First-principles data

[DFT (r2SCAN)] TiWSe2Te2 (P3m1): density of states within about 0.2 eV of the Fermi level = 0.232 states/eV per atom
[GFN1-xTB (tight binding)] Ga5NP3As (Imm2): bulk modulus = 69 GPa
[DFT (PBEsol)] Ag4C2S5O (P1) (remark: doubtful): hole mass (harmonic mean over directions) = 1.003 m_e
[hybrid DFT (HSE06)] NaMgP (R-3m): calculated band gap = 2.37 eV